First-principles data

At the r2SCAN meta-GGA level, BaRh₃B₂ (space group P6/mmm) shows a cell volume per atom of 14.1 A^3/atom.